Crystal  System  Method  Remark  ΔE‡ relative to the separated reactants [eV]  Activation energy from the adsorbed state [eV]  Change in transition-state energy due to the inhibitor (inhibited − uninhibited, most favorable site on each) [eV]
a-SiO2 with a surface OH coverage of 4.1 per nm²  reaction O-H* + HfCpCl3 → O-HfCl3* + CpH (HfCpCl3 = trichloro(cyclopentadienyl)hafnium) at a full inhibitor layer of bis(dimethylamino)dimethylsilane (bound by SiMe2(NMe2)2 + H* → SiC4H12N* + C2H7N; 2.1 per nm²), 1.45 nm² cell  r²SCAN+rVV10  not checked against measurements; an unconfirmed saddle; one patch of a glass that a learned potential made; the slab has a lower form  1.27  2.03  1.29